Simulation summary

[r2SCAN] MgBeSiC₂ [P3m1, #156]: net magnetization = 0.0 Bohr magnetons per atom
[HSE06] ordered Ga₀.₇₅Al₁.₂₅O₃ [Pm, #6]: net magnetization = 0.0 Bohr magnetons per atom